Within r2SCAN meta-GGA, orthorhombic Ti4VCN4 in Immm, #71 (+1.6% biaxial strain in the (001) plane, other dimensions held) is found to have an electronic density of states near the Fermi level (within about 0.2 eV) of 0.491 states/eV per atom, an energy relative to the unstrained structure of 10.15 meV per atom and a mean in-plane stress σ∥ (positive = tensile) of 10.72 GPa.